crystal & space group & case & method & remark & energy of substitution [eV] \\
\hline
cubic ruthenium metal & Fm-3m & Ni_Ru, 1/27 substitution & r²SCAN+rVV10 & - & 0.2 \\
tetragonal Ta3Mo2Rh & P4/mmm & Cr_Mo, 1/8 substitution & PBEsol & - & 0.4 \\
A15 Mo3Ir & - & Au_Mo, 1/24 substitution & r2SCAN & - & 0.9 \\
monoclinic In3Ga2AlSb6 & Pm & Si_Sb (next to 1 Ga and 3 In), 1/12 substitution & BEEF-vdW & - & 1.0 \\
famatinite Cu3SbS4 & I-42m & Hf_Sb, 1/4 substitution & r²SCAN+SOC & doubtful: it includes the strain energy of another functional's geometry & -4.0 \\
Hf4Ti2Al3C3 & C2/c & Ge substituting for C (site 2 of 2), 1 in 6 & r²SCAN-L & doubtful: it includes the strain energy of another functional's geometry & 3.5 \\
rhombohedral LaCuO3 & - & Pb_Cu, 1/8 substitution & WC & doubtful: it includes the strain energy of another functional's geometry & 0.8 \\
monoclinic La2Ir2Cu & C2/m & Ba_La, 1/12 substitution & HSE06 & - & 1.5 \\